Crystal	Space group	System	Method	Result
CsLiMgTe2	C2/m	-	HSE06 hybrid DFT	computed minimum direct band gap 3.105 eV
ordered Ge0.25Si0.75	P-6m2	with the lattice vectors of SnSi3	DFT (PBEsol)	computed VBM–CBM gap 0.39 eV